Fr3As (space group No. 194), H_i^{×}, 24-atom cell, from the pure elements; r²SCAN; defect formation energy 0.16 eV